Calculated properties

r2SCAN+rVV10 run on BF3 on the bare (101) surface of anatase TiO2, 0.86 intact molecules per nm² finished: shortest interfacial F-Ti bond, adsorbate F to substrate Ti = 2.03 Å, shortest interfacial B-O bond, adsorbate B to substrate O = 1.48 Å, largest Δr(B–F) upon adsorption = 0.230 Å